Computed values

Q: What does DFT-PBEsol give for In3Ga2Sb5 (indium gallium antimonide) (I-4m2)?
A: The formation energy is -0.1 eV/atom.

Q: What does SCAN give for Mg4Ag3Ge (magnesium silver germanide) (R-3m) (remark: doubtful: it includes the strain energy of another functional's geometry)?
A: The formation energy is -0.2 eV/atom.

Q: What does PET-OMat-S (machine-learned potential) give for Hg2TlAlCl4 (mercury thallium aluminum chloride) (Cm) (remark: doubtful: it relaxed to a cell whose proportions differ from the given one's by over 8%)?
A: The formation energy is -1.2 eV/atom.

Q: What does DFT-r2SCAN give for BaNbN2O8 (P-3m1)?
A: The formation energy is -1.1 eV/atom.